DFT results

C in #227, under uniaxial strain perpendicular to (110), in-plane lattice parameters fixed | RPBE (remark: not checked against measurements; in r2SCAN an instability sets in before the peak) | ideal strength in uniaxial strain (first peak of the true stress) 108.9 GPa | engineering tensile strain at the peak stress 24 %
RuAl in Pm-3m, in uniaxial strain normal to (110), lateral lattice held | r2SCAN (remark: not checked against measurements; run without spin, though a magnetic state lies lower at the highest stress; in r2SCAN an instability sets in before the peak) | ideal strength in uniaxial strain (first peak of the true stress) 39.2 GPa | engineering tensile strain at the peak stress 24 % | ratio of the ideal strength to the longitudinal modulus 0.101
Ru in #194, under uniaxial strain perpendicular to (10-10), in-plane lattice parameters fixed | PBEsol (remark: not checked against measurements; in r2SCAN an instability sets in before the peak) | ideal strength in uniaxial strain (first peak of the true stress) 51.9 GPa | engineering tensile strain at the peak stress 21 %
Ga2O3 in C2/m, β-gallia-type structure, axes b < c < a, β = 104°, in uniaxial strain normal to (001), lateral lattice held | RPBE (remark: not checked against measurements; in r2SCAN an instability sets in before the peak) | ideal strength in uniaxial strain (first peak of the true stress) 21.1 GPa | engineering tensile strain at the peak stress 9.8 %
Ta in Im-3m, in uniaxial strain normal to (111), lateral lattice held | r2SCAN (remark: not checked against measurements; in r2SCAN an instability sets in before the peak) | ideal strength in uniaxial strain (first peak of the true stress) 36.7 GPa | engineering tensile strain at the peak stress 42 % | ratio of the ideal strength to the longitudinal modulus 0.122
WSi2 in #139, C11b-type, uniaxial deformation normal to the (001) plane, zero transverse strain | r2SCAN (remark: not checked against measurements; in r2SCAN an instability sets in before the peak) | ideal strength in uniaxial strain (first peak of the true stress) 39.5 GPa | engineering tensile strain at the peak stress 15 % | ratio of the ideal strength to the longitudinal modulus 0.067
Rh in #225, under uniaxial strain perpendicular to (111), in-plane lattice parameters fixed | r2SCAN (remark: not checked against measurements; run without spin, though a magnetic state lies lower at the highest stress; in r2SCAN an instability sets in before the peak) | ideal strength in uniaxial strain (first peak of the true stress) 41.3 GPa | engineering tensile strain at the peak stress 21 % | ratio of the ideal strength to the longitudinal modulus 0.076